Calculated properties

Sc4MoIr3 (space group I4/mmm)
functional: PBEsol+SOC
density of states within about 0.2 eV of the Fermi level: 0.962 states/eV per atom
largest orbital moment on one atom, in size: 0.067 μB

FeGe2MnY (space group #119)
functional: LDA
density of states within about 0.2 eV of the Fermi level: 0.513 states/eV per atom
spin polarisation near the Fermi level: -17.41 %
largest spin moment on one atom: 2.093 μB
magnetocrystalline anisotropy (positive for an easy axis): 0.094 meV/atom
magnetocrystalline anisotropy per volume (positive for an easy axis): 0.985 MJ/m³
orbital moment of the most magnetic element: 0.028 μB